DFT results

## N<sub>2</sub> adsorbate on the Co/Si-terminated CoSi(100) slab with a pre-existing Si adlayer of 15.4 atoms nm⁻², 1.17 nm² cell
rev-vdW-DF2 results
N–N bond length in the adsorbate: 1.10 angstrom